DFT results

interstitial H near the SiO₂/4H-SiC interfaces on both polar faces, 2.0 Å into the amorphous SiO2 from interface 2, the C face, (000-1), of 4H-SiC against SiO2, bonded to 1 O at charge +1, bonded to 1 C at charge -1 | r2SCAN meta-GGA (remark: one site in one model; its depth differs with its charge; the same calculation in HSE06 missed its lab check) | E(+1/-1) − EV in terms of the 4H-SiC valence band edge: 0.88 eV